DFT results

| crystal | case | method | remark | lowest temperature of the ALD window (scanned from 50 to 400 °C) [°C] |
|---|---|---|---|---|
| thermal (plasma-free) ALD of Ru on Ru(0001), Ru(tmm)(CO)3 + N2H4 chemistry | doses: 10 Pa for 2 s then 100 Pa for 10 s, with 5 s purges, tmm: trimethylenemethane | a mean-field microkinetic model on RPBE//rev-vdW-DF2 (worse than guessing on published processes) | this model missed its lab check; the model has no sink for the precursor's carbon, so any that stays limits growth | 350 |
| thermal ALD of Rh on Rh(111) from Rh(cod)Cp, then O3, then H2 | doses: 10 Pa for 2 s then 100 Pa for 10 s then 100 Pa for 10 s, with 5 s purges, cod: 1,5-cyclooctadiene | a mean-field microkinetic model on r2SCAN+rVV10//rev-vdW-DF2 (worse than guessing on published processes) | this model missed its lab check; the model has no sink for the precursor's carbon, so any that stays limits growth; the slab's lower magnetic state isn't used | 175 |